| formula | symmetry | case | functional | Bader charge of the Ce atom in charge state +1 [e] | Bader charge of the Ce atom in charge state 0 [e] |
|---|---|---|---|---|---|
| CuAu-ordered GaAlAs2 | P-4m2 | Ce on Ga's site, an ordered alloy | DFT (r2SCAN) | 1.65 | 1.62 |